Simulation summary

formula, space group, method, occupied Cu 3d band center relative to the valence band maximum [eV], 4p orbital population per Se atom (occupied states), occupied Se 4p band center relative to the valence band maximum [eV], 3p orbital population per S atom (occupied states), occupied S 3p band center relative to the valence band maximum [eV]
BaCeCuSeS2, "Cmcm, orthorhombic", r2SCAN+rVV10, -2.77, 4.9, -3.76, 4.9, -3.52